## Sc2ZrN2 (Immm), (103) surface
r2SCAN results
work function: 2.78 eV